Crystal & Case & Theory & Remark & Result \\
\hline
α-cristobalite SiO2(101) with 4.9 single silanols per nm² & Si atom (in C5H14OSbSiTe; bonded to 3 C and Te) of the adsorbed product of the step O-Sb(OEt)2* + Te(SiMe3)2 → O-Sb(OEt)(Te(SiMe3))* + SiMe3(OEt) (earlier: Sb(OEt)3 binds at O-H and loses OEt as EtOH), coverage 0.61 per nm² & r2SCAN ΔSCF on r2SCAN+rVV10 geometries & not checked against measurements; the product may have lower forms; less sure, as electrons probably drifted into a level that the hole pulls down & core-level Si 2p3/2 binding-energy shift (relative to Si bonded to 3 C and Te in gaseous Te(SiMe3)2) 0.07 eV; final-state (screening) part of the Si 2p3/2 shift (relative to Si bonded to 3 C and Te in gaseous Te(SiMe3)2) -0.53 eV \\
hydroxylated α-Al2O3(0001), with 15.3 bridging OH per nm² & Si atom (in a molecule with no bond to the surface; bonded to 3 O and C) of intact adsorbed SiPh(OMe)3, coverage 0.73 per nm² & HSE06 ΔSCF on r2SCAN+rVV10 geometries & not checked against measurements & Si 2p3/2 core-level shift vs. Si bonded to 3 O and C in gas-phase SiPh(OMe)3 -0.15 eV \\